HSE06 run on In vacancy near the interface of Al2O3 on cation-terminated In0.5Ga0.5As(001), 9.3 Å into the In0.5Ga0.5As from interface 2, the lower cation-terminated (001) face of In0.5Ga0.5As against Al2O3, at a site bonded to 4 As (remark: one site in one model; a metastable level; the defect moves or rebonds away from this site; not converged with the cell's size; this method missed its lab check) finished: transition level above valence band of In0.5Ga0.5As (0/-1) = 0.25 eV, transition level below conduction band of In0.5Ga0.5As (0/-1) = 0.27 eV, transition level above valence band of amorphous Al2O3 (0/-1) = 2.12 eV, transition level below conduction band of amorphous Al2O3 (0/-1) = 3.32 eV